| Compound | Space group | Case | Method | Remark | Engineering tensile strain at peak stress [%] |
|---|---|---|---|---|---|
| titanium dioxide (TiO2) | I4_1/amd | anatase structure, uniaxial tension along [001], all other stress components relaxed | DFT (PBEsol) | not checked against measurements; in r2SCAN an instability sets in before the peak | 22.5 |
| vanadium trialuminide (VAl3) | I4/mmm | D0₂₂-type, tensile strain along [110] with all other stress components relaxed | RPBE | not checked against measurements | 17.5 |
| ruthenium (Ru) | Fm-3m | tensile loading in the [221] direction, uniaxial stress state | DFT (PBEsol) | not checked against measurements; in r2SCAN an instability sets in before the peak | 15 |
| copper(I) iodide (CuI) | F-43m | tensile loading in the [110] direction, uniaxial stress state | DFT (PBEsol) | not checked against measurements; in r2SCAN an instability sets in before the peak | 20 |
| beryllium oxide (BeO) | P6_3mc | WZ, [2-1-10] tension, other σ_ij = 0 | RPBE | not checked against measurements; in r2SCAN an instability sets in before the peak | 25 |
| Sn | I41/amd | white-tin-type structure, in tension along [001], other stresses relaxed | RPBE | not checked against measurements; in r2SCAN an instability sets in before the peak | 15 |
| aluminum nitride (AlN) | F-43m | tensile loading in the [110] direction, uniaxial stress state | RPBE | not checked against measurements | 19.3 |
| IrAl3 | P63/mmc | Na3As-type structure, in tension along [10-10], other stresses relaxed | DFT (PBEsol) | not checked against measurements; the crystal gives way abruptly | 11.9 |
| GaSb | F-43m | in tension along [221], other stresses relaxed | r2SCAN meta-GGA | not checked against measurements | 20 |
| NbAl3 | I4/mmm | D022 structure, in tension along [001], other stresses relaxed | r2SCAN meta-GGA | not checked against measurements; in r2SCAN an instability sets in before the peak | 25 |
| zirconium carbide (ZrC) | Fm-3m | tensile loading in the [111] direction, uniaxial stress state | DFT (PBEsol) | not checked against measurements; in r2SCAN an instability sets in before the peak | 35 |
| NiAl3 | Pnma | cementite-type structure, axes c < a < b, in tension along [001], other stresses relaxed | DFT (PBEsol) | not checked against measurements | 15 |
| zirconium disilicide (ZrSi2) | Cmcm | C49-type, c < a < b, uniaxial tensile stress along [001], other stress components zero | DFT (PBEsol) | not checked against measurements; in r2SCAN an instability sets in before the peak | 20 |